non-crystalline SiO2 with 4.1 surface OH groups per square nanometer, reaction O-H* + BCl3 → O-BCl2* + HCl, 1.45 nm² cell, gas at 10 Pa by transition-state theory on ωB97M-V//r²SCAN+rVV10 (remark: r2SCAN+rVV10 missed its lab check on sticking probabilities; one patch of a glass that a learned potential made; the slab has a lower form) => log10 of the net rate per site in s⁻¹, ignoring competing reactions (150 °C) 4.3, log10 of the net rate per site in s⁻¹, ignoring competing reactions (250 °C) 3.8, log10 of the net rate per site in s⁻¹, ignoring competing reactions (350 °C) 3.3, log10 of the net rate per site in s⁻¹, ignoring competing reactions (450 °C) 2.9
amorphous Si3N4 film surface with NH2 and NH site densities of 4.3 and 4.3 nm⁻², respectively, reaction [C5H7O2]* + MoCl5 → Cl* + [C5H7O2]MoCl4 at a full inhibitor layer of acetylacetone (enol) (bound by Hacac + NH2* → C5H7O2* + NH3; 3.4 per nm²), 1.16 nm² cell, gas at 10 Pa by transition-state theory on r²SCAN+rVV10 (remark: not checked against measurements; a higher saddle may lie on the way; from a constrained structure, not a true saddle; its edge-sharing tetrahedra may be unusually reactive; one patch of a glass that a learned potential made; the slab has a lower form; with estimated vibrations) => log10 of the net rate per site in s⁻¹, ignoring competing reactions (250 °C) -27.5, log10 of the net rate per site in s⁻¹, ignoring competing reactions (400 °C) -21.8, log10 of the net rate per site in s⁻¹, ignoring competing reactions (550 °C) -18.2